Computed values

Y3SbO3 (space group C2/m), 121Sb Mössbauer spectrum; r²SCAN; Sb IS vs. InSb: 1.46 mm/s; Sb Mössbauer quadrupole coupling constant e²qQ: -1.52 mm/s; EFG V_zz (Sb): 3.47 ×10²¹ V/m²; asymmetry parameter η of the Sb EFG tensor: 0.22
KSbClF3 (space group Pbca), 121Sb Mössbauer parameters; r²SCAN; Sb IS vs. InSb: -5.93 mm/s; Sb Mössbauer quadrupole coupling constant e²qQ: 15.33 mm/s; EFG V_zz (Sb): -35.0 ×10²¹ V/m²; asymmetry parameter η of the Sb EFG tensor: 0.07
La2SbS5 (space group Pbam), 121Sb Mössbauer spectrum; r²SCAN; Sb IS vs. InSb: -4.38 mm/s; Sb Mössbauer quadrupole coupling constant e²qQ: 0.41 mm/s; EFG V_zz (Sb): -0.94 ×10²¹ V/m²; asymmetry parameter η of the Sb EFG tensor: 0.65
Ba8Sb3PI4 (space group R-3m), 121Sb Mössbauer parameters; r²SCAN+rVV10; Sb IS vs. InSb: 1.16 mm/s; Sb Mössbauer quadrupole coupling constant e²qQ: -2.05 mm/s; EFG V_zz (Sb): 4.67 ×10²¹ V/m²; asymmetry parameter η of the Sb EFG tensor: 0.46